Task: estimate the r²SCAN on r²SCAN+rVV10 geometries result for a surface Si atom (bonded to Si and Ge, and to O of the adsorbate; 0.7 Å below the adsorbate-free surface's top heavy atom) beside reacted N2O (split into N2 (with no bond to the surface) and O (on Si)) on p(2×2) asymmetric-dimer phase of clean Si0.5Ge0.5(100) (coverage 0.82 per nm²) (remark: one random arrangement of the alloy; other products may be lower; less sure, as electrons probably drifted into a level that the hole pulls down).
Answer: Bader charge of Si with the core hole (hole charge included) 0.31 e